Computed values

When CrIr3 in Pmmn is calculated with DFT-PBEsol, the electronic density of states near the Fermi level (within about 0.4 eV) is 0.857 states/eV per atom. We ran HSEsol on CuRh5Ti4 in P4/mmm and found that its electronic density of states near the Fermi level (within about 0.4 eV) is 0.576 states/eV per atom. When a neutral V-on-Hf antisite in HfVS4 in P-3m1 (36-atom cell, from the pure elements) is calculated with DFT (LDA) (remark: doubtful: it includes the strain energy of another functional's geometry), the E_f is 2.70 eV. When a neutral interstitial carbon atom in GeMnSc in P31m (27 atoms/cell) is calculated with DFT (r2SCAN), the electronic density of states near the Fermi level (within about 0.4 eV) is 0.583 states/eV per atom, the electron spin polarization in an energy window around EF is -34.08 %, the total magnetic moment per cell is 31.71 μB and the largest local magnetic moment (spin contribution) is 3.782 μB. We ran DFT (r2SCAN) on a neutral tantalum vacancy defect in FeTa in Pm-3m (32 atoms/cell) and found that its electronic density of states near the Fermi level (within about 0.4 eV) is 0.734 states/eV per atom, its electron spin polarization in an energy window around EF is 30.49 %, its total magnetic moment per cell is 12.31 μB and its largest local magnetic moment (spin contribution) is 1.541 μB. We ran hybrid DFT (HSE06) on the (001) surface plane of scheelite GdO4V (11.3 Å slab) and found that its ionization potential is 8.23 eV. When a neutral arsenic vacancy defect (site 5 of 5) in As5BGa2In2 in Cm (50 atoms/cell) is calculated with DFT-PBEsol, the theoretical occupied-unoccupied gap is 0.000 eV. We ran MS-B86bl on the (001) surface plane of Al6Ta in I4/mmm (14.3 Å slab) (remark: doubtful: it includes the strain energy of another functional's geometry) and found that its surface energy per unit area is 1.16 J/m^2. When the (100) surface plane of Ag2Ba2Se5Th in C2/m (19.0 Å slab) is calculated with HSE03, the theoretical energy band gap is 1.55 eV. When Al6NiTi3 in Amm2 is calculated with DFT (r2SCAN), the electronic density of states near the Fermi level (within about 0.4 eV) is 0.688 states/eV per atom. When a neutral oxygen vacancy defect (site 3 of 4) in Al2La3O9Ti in Cmmm (30-atom host supercell, chemical potentials taken from the elemental phases) is calculated with DFT (LDA) (remark: doubtful: it includes the strain energy of another functional's geometry), the E_f is 6.69 eV. We ran PET-OMAD-S (machine-learned potential) on TiTa2WN4 in P3m1 and found that its Hill shear modulus is 194.1 GPa, its E_VRH is 481.3 GPa, its elastic modulus C11 is 561.1 GPa, its elastic modulus C12 is 167.1 GPa, its elastic modulus C13 is 166.3 GPa and its elastic modulus C33 is 660.3 GPa. We ran MS1 on Ba3Mg4Au4 in Immm and found that its electronic density of states near the Fermi level (within about 0.4 eV) is 0.535 states/eV per atom. We ran DFT-PBEsol on a neutral scandium antisite on the palladium site in Au2GaPdSc4 in R-3m (32 atoms/cell) and found that its electronic density of states near the Fermi level (within about 0.4 eV) is 0.926 states/eV per atom. We ran DFT (r2SCAN) on a neutral O interstitial in Cs2GeP2 in Ibam (30-atom cell) and found that its maximum host-atom displacement is 0.420 angstrom. When a neutral interstitial zinc atom in AsCu3S4 in P-43m (32-atom host supercell, chemical potentials taken from the elemental phases) is calculated with DFT (r2SCAN) (remark: doubtful: a label or description may not fit the structure that was computed), the E_f is 0.34 eV.